DFT results

| Crystal | Case | Method | Remark | Result |
|---|---|---|---|---|
| low-density a-InGaZnO4 model with ρ = 5.53 g·cm⁻³ | O atom (bonded to 2 Ga and 1 Zn; 2.92 Å from the defect) at interstitial H (charge -1; as a hydroxyl; nearest metals Zn at 2.6 Å, In at 2.8 Å, Ga at 2.9 Å, Ga at 2.9 Å and In at 3.1 Å) | DFT-r2SCAN | such values missed their lab check; a learned potential made the glass; it may ionize in a larger cell; metals trap two of the electrons, and in HSE06 such forms are almost never as stable as charge +1 | ¹⁷O QCC (C_Q) -5.21 MHz; η (EFG) 0.38 |
| amorphous In-Ga-Zn-O (In:Ga:Zn = 1:3:6) | O atom (bonded to 1 Ga and 2 Zn; 3.70 Å from the defect) at an O vacancy holding two H (charge +2; as one H on metal and a hydroxyl; the missing O was bonded to 1 In, 1 Ga and 2 Zn; nearest metals Ga at 1.9 Å, Zn at 2.0 Å, Zn at 2.2 Å, In at 3.1 Å and Ga at 3.5 Å) | HSE06 on r2SCAN geometries | such values missed their lab check; a learned potential made the glass | ¹⁷O QCC (C_Q) 4.29 MHz |
| amorphous In-Ga-Zn oxide (In:Ga:Zn = 2:1:1) | O atom (bonded to 3 In and 1 Zn; 3.67 Å from the defect) at interstitial H (charge +1; as a hydroxyl; nearest metals Zn at 2.4 Å, Ga at 2.5 Å, In at 2.6 Å, In at 2.7 Å and In at 2.7 Å) | LAK on r2SCAN geometries | such values missed their lab check; a learned potential made the glass | ¹⁷O QCC (C_Q) 2.16 MHz |
| amorphous In-Ga-Zn-O (In:Ga:Zn = 2:3:1) | O atom (bonded to 1 In and 2 Ga; 2.92 Å from the defect) at an O vacancy (charge 0; the missing O was bonded to 1 In and 2 Ga; nearest metals Ga at 1.5 Å, Ga at 1.5 Å, In at 2.3 Å, Ga at 2.7 Å and Ga at 3.5 Å) | DFT-r2SCAN | such values missed their lab check; a learned potential made the glass | ¹⁷O QCC (C_Q) 5.57 MHz; η (EFG) 0.27 |
| amorphous In-Ga-Zn oxide (In:Ga:Zn = 5:1:3) | O atom (bonded to 3 In and 1 Ga; 2.84 Å from the defect) at an O vacancy (charge +2; the missing O was bonded to 1 In, 1 Ga and 2 Zn; nearest metals Zn at 2.0 Å, Zn at 2.3 Å, In at 2.6 Å, Ga at 2.9 Å and Ga at 3.2 Å) | DFT-r2SCAN | such values missed their lab check; a learned potential made the glass; includes a lasting rearrangement of the glass; the sign means little, as η is near 1 | ¹⁷O QCC (C_Q) 2.47 MHz; η (EFG) 0.91 |
| amorphous In-Ga-Zn oxide (In:Ga:Zn = 1:2:1) | O atom (bonded to 1 In and 2 Ga; 3.60 Å from the defect) at an O vacancy holding one H (charge -1; as H on metal; the missing O was bonded to 1 In, 1 Ga and 1 Zn; nearest metals In at 2.0 Å, Zn at 2.1 Å, Ga at 2.6 Å, Ga at 3.2 Å and Zn at 3.5 Å) | LAK on r2SCAN geometries | such values missed their lab check; a learned potential made the glass; metals trap two of the electrons, and in HSE06 such forms are almost never as stable as charge +1; includes a lasting rearrangement of the glass | ¹⁷O QCC (C_Q) 5.32 MHz |
| amorphous In-Ga-Zn-O (In:Ga:Zn = 1:4:1) | O atom (bonded to 1 In and 2 Ga at 1.86 to 2.11 Å) (the higher in coupling of 2 such), pristine, quenched model 1 | HSE06 on r2SCAN geometries | such values missed their lab check; a learned potential made the glass | ¹⁷O QCC (C_Q) 4.00 MHz |
| amorphous In-Ga-Zn-O (In:Ga:Zn = 3:1:1) | O atom (bonded to 3 In and 1 Zn at 2.12 to 2.23 Å), pristine, quenched model 1 | LAK on r2SCAN geometries | such values missed their lab check; a learned potential made the glass | ¹⁷O QCC (C_Q) -1.92 MHz |
| amorphous indium-zinc oxide (1:3 In:Zn) | O atom (bonded to 1 In and 2 Zn; 3.56 Å from the defect) at interstitial H (charge -1; as H on metal; nearest metals Zn at 1.7 Å, Zn at 1.7 Å, Zn at 2.9 Å, In at 2.9 Å and Zn at 3.1 Å) | DFT-r2SCAN | such values missed their lab check; a learned potential made the glass; usually not the lowest form at this charge | ¹⁷O QCC (C_Q) 3.71 MHz; η (EFG) 0.73 |
| Ga2O3 in the amorphous phase | O atom (bonded to 4 Ga; 3.18 Å from the defect) at interstitial H (charge +1; as a hydroxyl; nearest metals Ga at 2.4 Å, Ga at 2.5 Å, Ga at 2.6 Å, Ga at 2.6 Å and Ga at 2.7 Å) | HSE06 on r2SCAN geometries | such values missed their lab check; a learned potential made the glass | ¹⁷O QCC (C_Q) 4.41 MHz |
| amorphous gallium-zinc oxide (1:5 Ga:Zn) | O atom (bonded to 4 Zn; 3.07 Å from the defect) at an O vacancy holding one H (charge +1; as H on metal; the missing O was bonded to 1 Ga and 3 Zn; nearest metals Zn at 1.5 Å, Zn at 2.1 Å, Zn at 2.1 Å, Ga at 2.4 Å and Zn at 3.4 Å) | DFT-r2SCAN | such values missed their lab check; a learned potential made the glass | ¹⁷O QCC (C_Q) 2.24 MHz; η (EFG) 0.47 |
| amorphous In-Ga-Zn-O (In:Ga:Zn = 1:1:2) | O atom (of a hydroxyl; neighbours Zn at 2.05 Å (which has 5 O), In at 2.24 Å (6 O), Zn at 2.24 Å (4 O); H at 0.972 Å; 0.97 Å from the defect) at interstitial H (charge -1; as a hydroxyl; nearest metals Zn at 2.5 Å, In at 2.6 Å, Zn at 2.6 Å, Zn at 2.9 Å and Zn at 3.0 Å) | LAK on r2SCAN geometries | such values missed their lab check; a learned potential made the glass; it may ionize in a larger cell; metals trap two of the electrons, and in HSE06 such forms are almost never as stable as charge +1; includes a lasting rearrangement of the glass | ¹⁷O QCC (C_Q) -6.15 MHz; η (EFG) 0.16 |
| amorphous indium-zinc oxide (1:1 In:Zn) | O atom (bonded to 3 In and 1 Zn at 2.07 to 2.23 Å), pristine, quenched model 4 | HSE06 on r2SCAN geometries | such values missed their lab check; a learned potential made the glass | ¹⁷O QCC (C_Q) 3.35 MHz |
| amorphous indium-gallium oxide (3:1 In:Ga) | O atom (bonded to 4 In; to 3 In without the defect; 2.60 Å from the defect) at interstitial H (charge -1; as H on metal; nearest metals In at 1.8 Å, In at 2.0 Å, Ga at 2.8 Å, In at 3.0 Å and Ga at 3.7 Å) | HSE06 on r2SCAN geometries | such values missed their lab check; a learned potential made the glass; usually not the lowest form at this charge | ¹⁷O QCC (C_Q) -2.28 MHz |
| amorphous indium-zinc oxide (1:5 In:Zn) | O atom (of a hydroxyl; neighbours Zn at 2.01 Å (which has 4 O), Zn at 2.08 Å (5 O), In at 2.25 Å (5 O); H at 0.991 Å; 0.99 Å from the defect) at interstitial H (charge +1; as a hydroxyl; nearest metals Zn at 2.4 Å, In at 2.8 Å, Zn at 2.8 Å, Zn at 2.8 Å and In at 2.9 Å) | LAK on r2SCAN geometries | such values missed their lab check; a learned potential made the glass; includes a lasting rearrangement of the glass | ¹⁷O QCC (C_Q) -4.82 MHz; η (EFG) 0.25 |
| amorphous In-Ga-Zn-O (In:Ga:Zn = 1:3:2) | O atom (bonded to 2 Ga and 2 Zn; 2.81 Å from the defect) at interstitial H (charge -1; as H on metal; nearest metals Zn at 1.6 Å, In at 2.1 Å, Ga at 2.4 Å, Ga at 3.1 Å and Ga at 3.2 Å) | DFT-r2SCAN | such values missed their lab check; a learned potential made the glass; usually not the lowest form at this charge; includes a lasting rearrangement of the glass | ¹⁷O QCC (C_Q) -2.91 MHz; η (EFG) 0.66 |
| amorphous In-Ga-Zn-O (In:Ga:Zn = 3:1:2) | O atom (bonded to 2 In and 1 Zn; 3.01 Å from the defect) at an O vacancy holding two H (charge +2; as one H on metal and a hydroxyl; the missing O was bonded to 2 In, 1 Ga and 1 Zn; nearest metals In at 2.0 Å, In at 2.2 Å, Ga at 2.2 Å, Zn at 2.9 Å and Ga at 3.4 Å) | DFT-r2SCAN | such values missed their lab check; a learned potential made the glass | ¹⁷O QCC (C_Q) 4.76 MHz; η (EFG) 0.65 |
| amorphous gallium-zinc oxide (1:1 Ga:Zn) | O atom (bonded to 1 Ga and 2 Zn; 3.59 Å from the defect) at an O vacancy (charge +2; the missing O was bonded to 2 Ga and 2 Zn; nearest metals Ga at 1.8 Å, Ga at 2.4 Å, Zn at 2.5 Å, Zn at 2.8 Å and Zn at 2.8 Å) | LAK on r2SCAN geometries | such values missed their lab check; a learned potential made the glass; includes a lasting rearrangement of the glass | ¹⁷O QCC (C_Q) 5.25 MHz |
| amorphous In-Ga-Zn-O (In:Ga:Zn = 10:1:1) | O atom (bonded to 4 In; 2.64 Å from the defect) at interstitial H (charge -1; as H on metal; nearest metals In at 1.8 Å, In at 1.8 Å, In at 3.2 Å, In at 3.3 Å and In at 3.5 Å) | LAK on r2SCAN geometries | such values missed their lab check; a learned potential made the glass; usually not the lowest form at this charge; includes a lasting rearrangement of the glass | ¹⁷O QCC (C_Q) 1.94 MHz |
| amorphous In-Ga-Zn oxide (In:Ga:Zn = 5:1:6) | O atom (bonded to 4 Zn; 2.66 Å from the defect) at an O vacancy holding one H (charge +1; as H on metal; the missing O was bonded to 1 In, 1 Ga and 2 Zn; nearest metals Ga at 1.8 Å, Zn at 2.0 Å, In at 2.1 Å, Zn at 2.7 Å and Zn at 3.0 Å) | LAK on r2SCAN geometries | such values missed their lab check; a learned potential made the glass | ¹⁷O QCC (C_Q) -1.99 MHz |
| amorphous In-Ga-Zn oxide (In:Ga:Zn = 4:1:1) | O atom (bonded to 3 In and 1 Zn at 2.05 to 2.24 Å), defect-free, quenched sample 2 | LAK on r2SCAN geometries | such values missed their lab check; a learned potential made the glass | ¹⁷O QCC (C_Q) 1.62 MHz |
| amorphous In-Ga-Zn-O (In:Ga:Zn = 1:1:4) | O atom (bonded to 1 In and 2 Ga; 2.98 Å from the defect) at an O vacancy (charge 0; the missing O was bonded to 1 Ga and 2 Zn; nearest metals Zn at 1.5 Å, Ga at 1.6 Å, Zn at 1.8 Å, Zn at 3.4 Å and In at 3.6 Å) | DFT-r2SCAN | such values missed their lab check; a learned potential made the glass | ¹⁷O QCC (C_Q) 5.17 MHz; η (EFG) 0.69 |
| amorphous In2O3 | O atom (bonded to 4 In; 3.77 Å from the defect) at an O vacancy holding two H (charge +2; as one H on metal and a hydroxyl; the missing O was bonded to 4 In; nearest metals In at 1.9 Å, In at 2.2 Å, In at 2.3 Å, In at 2.5 Å and In at 3.7 Å) | LAK on r2SCAN geometries | such values missed their lab check; a learned potential made the glass | ¹⁷O QCC (C_Q) -2.72 MHz |
| amorphous In-Ga-Zn oxide (In:Ga:Zn = 2:2:1) | O atom (bonded to 2 In and 1 Ga at 1.87 to 2.15 Å), defect-free, quenched sample 8 | DFT-r2SCAN | such values missed their lab check; a learned potential made the glass | ¹⁷O QCC (C_Q) 4.91 MHz; η (EFG) 0.50 |